Simulation summary

Q: What does HSE06 give for a defect pair of substitutional fluorine on the oxygen site and a lanthanum-site vacancy in A-type lanthanum oxide (charge -3, spin 1/2, on the O site with 4 La at a mean 2.39 Å, about Cs symmetry, nucleus: La with 7 O at 2.31 to 2.72 Å, 3.96 Å from the atom with the most spin, mean of 2 alike) (remark: hardly checked against measurements for such a metal; the orbital term is left out, and may be large; the isotropic part lacks core polarization)?
A: The smallest-magnitude principal value of the HFC tensor A(¹³⁹La) is 16.5 MHz, the lanthanum-139 principal hyperfine constant A2 (second largest in magnitude) is 17.0 MHz and the largest-magnitude principal value of the HFC tensor A(¹³⁹La) is 17.6 MHz.